Within PBEsol, the (111) surface of Al2Hf2O7 (Fd-3m) is found to have a surface energy σ of 0.92 J/m2.

a (111)-oriented orthorhombic AlB₂Co₂ surface (Cmmm, no. 65) was studied in r2SCAN, where its work function equals 4.98 eV.

Cu2ZnTiS4 (P-42m) was studied in HSE06, where its computed minimum direct band gap equals 2.32 eV, its ρ equals 3.98 g/cc and its decomposition energy ΔE_d (compound minus competing phases) equals 140 meV per atom.

Within r2SCAN, hexagonal Ag₂Pt (P6₃/mmc, no. 194) is found to have a mean atomic volume of 16.3 Å^3/atom.

Within DD-RSH-CAM, orthorhombic Al₅N₃O₃ (Pmm2, no. 25) is found to have a computed DD-RSH-CAM minimum direct gap minus fundamental gap of 0.03 eV.

orthorhombic Co₅Ni₇ (Cmmm, no. 65) was studied in r2SCAN, where its ρ equals 9.24 g/cc, its decomposition energy ΔE_d (compound minus competing phases) equals 19 meV per atom, its energy of cohesion equals 4.66 eV/atom and its density of states at the Fermi level equals 0.79 per eV per atom.

Within r2SCAN, orthorhombic N₄ScW₂ (Pnnm, no. 58) is found to have a net magnetization of 0.00 μB per atom.

Within r2SCAN+U, Ni11Mn3O16 (C2/m) is found to have a net magnetization of 0.30 μB per atom.

hexagonal Al₆B₂Re₃Sc (P6/mmm, no. 191) was studied in r2SCAN, where its mean atomic volume equals 14.0 Å^3/atom.

Ni2Pt4AgAu3 (C2/m) was studied in r2SCAN+rVV10, where its shear modulus μ equals 56 GPa and its modulus of elasticity equals 153 GPa.

hexagonal CsLuN₆Sc₂Zr₂ (P6₃/mmc, no. 194) was studied in r2SCAN, where its net magnetization equals 0.00 μB per atom.

α-nickel diarsenide was studied in r2SCAN, where its net magnetization equals 0.00 μB per atom.

Within r2SCAN+rVV10, a (110)-oriented cubic Ac₄AsP₃ surface (Pm3̄m, no. 221) is found to have a surface energy σ of 1.09 J/m2.

tetragonal Cd₂SeTe (P4̄m2, no. 115) was studied in HSE06+D3, where its net magnetization equals 0.00 μB per atom.

The (001) surface of KLaZn2Sb2O (P4/nmm) was studied in r2SCAN+rVV10, where its work function equals 1.37 eV.

rhombohedral AlAsO₄ (aluminium arsenate) (R3̄, no. 148) was studied in r2SCAN+rVV10, where its ρ equals 4.13 g/cc, its decomposition energy ΔE_d (compound minus competing phases) equals 184 meV per atom and its energy of cohesion equals 5.09 eV/atom. In experiments on AlAsO4 (trigonal, P3121), the density is 3.359 g/cm³.

The (100) surface of CuHg2Cd8MoTe8Se4 (Cm) was studied in r2SCAN+rVV10 (remark: may be polar), where its surface energy σ equals 0.35 J/m2.

Within r2SCAN, a (112̄1)-oriented hexagonal Al₆O₁₂Pt₅ surface (P6̄2m, no. 189) is found to have a surface energy σ of 1.54 J/m2.

Within r2SCAN, monoclinic NiPt₃Si₄ (P2₁/m, no. 11) is found to have a ρ of 10.97 g/cc, a decomposition energy ΔE_d (compound minus competing phases) of 5 meV per atom, an energy of cohesion of 5.68 eV/atom and a density of states at the Fermi level of 0.25 per eV per atom.

Within r2SCAN+rVV10, tetragonal Ag₂In₂SeTe₃ (P4̄, no. 81) (no spin) is found to have a mean atomic volume of 31.9 Å^3/atom.

YFeAl2 (Cmcm) was studied in r2SCAN, where its ρ equals 4.47 g/cc, its decomposition energy ΔE_d (compound minus competing phases) equals 105 meV per atom, its energy of cohesion equals 4.32 eV/atom and its density of states at the Fermi level equals 0.55 per eV per atom.

Cu5Si (P21) was studied in r2SCAN, where its shear modulus μ equals 57 GPa and its modulus of elasticity equals 153 GPa.

Within r2SCAN, cubic Os₂TaZr (Fm3̄m, no. 225) is found to have a net magnetization of 0.00 μB per atom.

Within r2SCAN, hexagonal AcGe₂ (P6/mmm, no. 191) is found to have a ρ of 7.81 g/cc, a decomposition energy ΔE_d (compound minus competing phases) of 45 meV per atom, an energy of cohesion of 4.42 eV/atom and a density of states at the Fermi level of 0.57 per eV per atom.

Within r2SCAN, orthorhombic K₂S₅Zn₂Zr (Cmcm, no. 63) is found to have a shear modulus μ of 20 GPa and a modulus of elasticity of 50 GPa.

Within HSE06, monoclinic BaHfNaO₆Sb (P2₁/m, no. 11) is found to have a mean atomic volume of 13.3 Å^3/atom.

Within r2SCAN, monoclinic Al₂CoGaO₆ (P2/c, no. 13) is found to have a shear modulus μ of 146 GPa and a modulus of elasticity of 367 GPa.

Cs2PrTe2Br (P-3m1) was studied in r2SCAN+rVV10, where its electron density-of-states effective mass equals 2.05 mₑ, its hole density-of-states effective mass equals 1.93 mₑ, its smallest splitting between the lowest and next conduction bands near the conduction band minimum equals 1.39 eV, its minimum directional electron effective mass equals 0.48 mₑ, its maximum directional electron effective mass equals 4.06 mₑ and its absolute CBM offset between spin channels equals 0.00 eV.

monoclinic Ba₃Ge₂Si₂Te (P2₁/m, no. 11) was studied in r2SCAN+rVV10, where its E_form equals -0.91 eV/atom.

Within HSE06, as a correction to r2SCAN+rVV10, a (0001)-oriented rhombohedral Ba₇F₈S₃ surface (R3̄m, no. 166) (against: CdTe) is found to have a HSE06 depth of the valence band maximum below the vacuum level of 5.00 eV and a HSE06 electron affinity of 0.52 eV.

Within r2SCAN, trigonal BeIr₃Si₂ (P3̄m1, no. 164) is found to have a mean atomic volume of 12.4 Å^3/atom.

Within r2SCAN, orthorhombic SiTaV (Pnma, no. 62) is found to have a mean atomic volume of 14.5 Å^3/atom.